r²SCAN+rVV10 predicts that Bi₄As₃S (Pm) has an E_form of -0.06 eV/atom.
G0W0 with spin-orbit coupling gives AlRbO₂ (Fd-3m) a calculated band gap E_g of 6.62 eV.
DD-r²SCANH with spin-orbit coupling predicts that SnGeSe₂ (Pmc2₁) has an E_g^dir − E_g (DD-r2SCANH) of 0.30 eV.
r²SCAN+D4 gives BiSbS₃ (Pnma) a ρ_calc of 5.67 g/cm^3 and an E_hull (compound itself excluded from the hull) of 2 meV/atom.
r²SCAN, against HSE06's band edges predicts that Al-site Co (Co_Al) in AlIn₂P₃ (I-4m2) has a donor transition level below the conduction band minimum of 1.96 eV, an acceptor level position above E_v of 0.53 eV and a min(E_T − E_V, E_C − E_T) for the deepest defect level of 0.53 eV.
band alignment in G0W0 (on r²SCAN's bands) predicts that the (001) surface of scheelite-type PbWO4 (I41/a) (remark: about 1.3 eV less on a face of like energy) has a quasiparticle ionisation energy (IE) from G_0W_0 of 8.36 eV and an E_vac − E_CBM (G0W0, most stable face) of 3.40 eV.
HSE06 gives In₂Sr₃P₄ (Pnnm) an E_form of -0.94 eV/atom.
r2SCAN predicts that Sc31SbO32(O2)16 (Cm) has a calculated band gap E_g of 2.63 eV.
r²SCAN+rVV10 predicts that ZnAlSbTe (R3m) (remark: no self-trapped carrier was found) has a hole self-trapping energy of 0.00 eV.
r²SCAN+rVV10 gives K₂Rb₂OI₂ (I4/mmm) a magnetization M of 0.00 Bohr magnetons per atom.
r2SCAN predicts that In₂TeSe (R3m) has a ρ_calc of 5.31 g/cm^3, an E_hull (compound itself excluded from the hull) of 20 meV/atom and a crystal binding energy relative to isolated atoms of 2.96 eV/atom.
r²SCAN+rVV10 gives Be₂CaN₂ (I4/mcm) a ρ_calc of 2.76 g/cm^3, an E_hull (compound itself excluded from the hull) of -93 meV/atom and a crystal binding energy relative to isolated atoms of 5.23 eV/atom.